Computed values

formula, space group, case, functional, remark, net spin magnetic moment per cell [μ_B], largest local magnetic moment (spin contribution) [μ_B]
monoclinic CuCrO2, C2/m, "point defect Sn_Cr, 1 in 8", WC, "doubtful: the moment doesn't fit the electron count, so bands are partly filled on this k-mesh", 3.376, 2.744